First-principles data

Task: estimate the PBEsol on r²SCAN+rVV10 geometries result for a free-standing (110) film of 8 cation layers cut from monoclinic (P21/c) ZrO2 (with 1 H2O taken up on each face per 39 Å² cell) (remark: not checked against measurements).
Answer: formation energy relative to monoclinic P21/c bulk and gas-phase H$_{2}$O at 0 K 197.0 meV per cation

Task: estimate the PBEsol on r²SCAN+rVV10 geometries result for an unsupported 8-cation-layer Hf$_{0.5}$Zr$_{0.5}$O$_{2}$ ($\bar{1}$01) slab cleaved from the monoclinic P21/c phase (Hf planes alternating with Zr planes, H$_{2}$O coverage: 3 per 35 Å² cell on each face) (remark: not checked against measurements).
Answer: formation energy relative to monoclinic P21/c bulk and gas-phase H$_{2}$O at 0 K -100.9 meV per cation

Task: estimate the r²SCAN on r²SCAN+rVV10 geometries result for an unsupported 6-cation-layer HfO$_{2}$ (001) slab cleaved from the monoclinic P21/c phase (after adsorption of 4 H$_{2}$O per 26 Å² on each of the two surfaces) (remark: not checked against measurements).
Answer: formation energy relative to monoclinic P21/c bulk and gas-phase H$_{2}$O at 0 K -259.5 meV per cation